Simulation summary

interstitial H near the interface of amorphous Al2O3 on β-Ga2O3(-201), 4.0 Å into the β-Ga2O3 from interface 2, bonded to 1 O at charge +1, bonded to 2 Ga at charge -1
functional: HSE06
remark: one site in one model; one charge is only metastable; this method missed its lab check
transition level above valence band of β-Ga2O3 (+1/-1): 4.36 eV
transition level below conduction band of β-Ga2O3 (+1/-1): -0.17 eV
transition level above valence band of amorphous Al2O3 (+1/-1): 3.66 eV
transition level below conduction band of amorphous Al2O3 (+1/-1): 1.78 eV